First-principles data

MoS4 (space group Pm), (010) surface
functional: r²SCAN+rVV10
E_surf: 0.11 J/m2

monoclinic PtHfTeSe6 (space group No. 10)
functional: r²SCAN+rVV10
mean atomic volume: 24.9 Å3/atom

monoclinic Zn2SnO3(CO3) (space group No. 10)
functional: r²SCAN+rVV10
calculated Eg: 1.69 eV

trigonal Ca2Mg7Tc(CN2)10 (space group No. 164), double counting: fixed, bands: r2scan, kelvin: 600
functional: r²SCAN+DMFT at 600 K with a fixed double counting
proportion of states on the magnetic ions at the poorer edge of the DMFT band gap, defined as 0 if the gap is absent or set by a broad band: 0.00 %